Computed values

The (001) surface of CaMnF6 in Fm-3m (4.0 Å film) was studied in hybrid DFT (HSE06), where its average nearest-neighbour interatomic distance equals 1.860 Å, its height difference between the highest and lowest nuclei in the film equals 3.523 Å and its shortest interatomic distance equals 1.761 Å. Within DFT (r2SCAN), BaCaCdPAs (110) in Cmc21 (12.7 Å film) is found to have an average nearest-neighbour interatomic distance of 2.768 Å, a height difference between the highest and lowest nuclei in the film of 11.90 Å and a shortest interatomic distance of 2.533 Å. Within DFT (r2SCAN), V (001) in Fd-3m (4.6 Å film) is found to have an average nearest-neighbour interatomic distance of 2.264 Å, a height difference between the highest and lowest nuclei in the film of 3.271 Å and a shortest interatomic distance of 2.021 Å. Ta3S4 (0001) in P63/m (5.0 Å film) was studied in DFT (r2SCAN), where its average nearest-neighbour interatomic distance equals 2.405 Å, its height difference between the highest and lowest nuclei in the film equals 4.035 Å and its shortest interatomic distance equals 2.295 Å. Within DFT-PBEsol, Fe2Si (11-20) in P-3m1 (3.9 Å film) is found to have an average nearest-neighbour interatomic distance of 2.391 Å, a height difference between the highest and lowest nuclei in the film of 2.319 Å and a shortest interatomic distance of 2.385 Å. An ultrathin sheet of TeSe2 in C2/m (3 layers) was studied in r2SCAN+D3(BJ), where its average nearest-neighbour interatomic distance equals 2.530 Å, its separation of the outermost nuclei along the surface normal equals 10.12 Å and its average interlayer spacing equals 4.166 Å. O'3-NaNiO2 (100) in C2/m (7.5 Å film) was studied in DFT (r2SCAN), where its average nearest-neighbour interatomic distance equals 1.970 Å, its height difference between the highest and lowest nuclei in the film equals 6.910 Å and its shortest interatomic distance equals 1.842 Å. AuSn5P4 (110) in I4/mmm (11.1 Å film) was studied in DFT (r2SCAN), where its average nearest-neighbour interatomic distance equals 2.691 Å, its height difference between the highest and lowest nuclei in the film equals 8.689 Å and its shortest interatomic distance equals 2.627 Å. The (001) surface of BiInSe3 in Pnma (13.5 Å film) was studied in hybrid DFT (HSE06), where its average nearest-neighbour interatomic distance equals 2.656 Å, its height difference between the highest and lowest nuclei in the film equals 12.64 Å and its shortest interatomic distance equals 2.632 Å. Within DFT (r2SCAN), tetragonal Rh2CoSb (100) (7.9 Å film) is found to have an average nearest-neighbour interatomic distance of 2.643 Å, a height difference between the highest and lowest nuclei in the film of 6.278 Å and a shortest interatomic distance of 2.624 Å. Within DFT-PBEsol, Ge3SiC4 (010) in Cm (13.0 Å film) is found to have an average nearest-neighbour interatomic distance of 1.759 Å, a height difference between the highest and lowest nuclei in the film of 12.43 Å and a shortest interatomic distance of 1.405 Å. The (11-20) surface of NaZr2AsTe2 in R-3m (5.9 Å film) was studied in DFT (r2SCAN), where its average nearest-neighbour interatomic distance equals 2.747 Å, its height difference between the highest and lowest nuclei in the film equals 4.622 Å and its shortest interatomic distance equals 2.560 Å. Nb2Ru6B (111) in Fm-3m (18.2 Å film) was studied in DFT (r2SCAN), where its average nearest-neighbour interatomic distance equals 2.191 Å, its height difference between the highest and lowest nuclei in the film equals 15.90 Å and its shortest interatomic distance equals 2.019 Å. HfPd4Au4 (001) in I4/mmm (5.8 Å film) was studied in DFT (r2SCAN), where its average nearest-neighbour interatomic distance equals 2.770 Å, its height difference between the highest and lowest nuclei in the film equals 3.948 Å and its shortest interatomic distance equals 2.662 Å. InNbO4 (110) in C2/m (11.1 Å film) was studied in hybrid DFT (HSE06), where its average nearest-neighbour interatomic distance equals 1.915 Å, its height difference between the highest and lowest nuclei in the film equals 10.05 Å and its shortest interatomic distance equals 1.789 Å. Within DFT (r2SCAN), TaTi2C3 (11-20) in P-3m1 (9.2 Å film) is found to have an average nearest-neighbour interatomic distance of 2.100 Å, a height difference between the highest and lowest nuclei in the film of 7.770 Å and a shortest interatomic distance of 2.021 Å.